Computed values

[PBEsol] Co (Fm-3m), free-standing 3 nm thick (111) film, 15 atomic layers: geometry-optimised interlayer separation (layers 1 and 2 from the top) = 1.938 Å, geometry-optimised interlayer separation (layers 2 and 3 from the top) = 2.034 Å, geometry-optimised interlayer separation (layers 3 and 4 from the top) = 1.985 Å
[r2SCAN] hexagonal TaSi₂ (P6₂22, No. 180), suspended (10-10)-oriented film, 1.2 nm in thickness,, 17-layer slab, Si-terminated on both sides, outermost Si–Si interlayer spacing 0.66 Å before relaxation: geometry-optimised interlayer separation (layers 1 and 2 from the top) = 0.539 Å, geometry-optimised interlayer separation (layers 2 and 3 from the top) = 0.661 Å, geometry-optimised interlayer separation (layers 3 and 4 from the top) = 0.675 Å